unpassivated silicon (100) in the p(2×2) tilted-dimer structure, surface Si atom (bonded to 3 Si, and to Mo of the adsorbate; 0.1 Å below the adsorbate-free surface's top heavy atom) beside reacted Mo(CO)6 (split into C5MoO5 (on Si) and CO (on Si)), adsorbed at an areal density of 0.85/nm² | HSE06 ΔSCF on r²SCAN+rVV10 geometries (remark: its lab check passed, but had no case like this; other products may be lower) | BE(Si 2p3/2) relative to E_vac of the surface prior to adsorption (single-line experimental calibration) 104.58 eV | Si 2p3/2 binding energy shift relative to the substrate peak 0.29 eV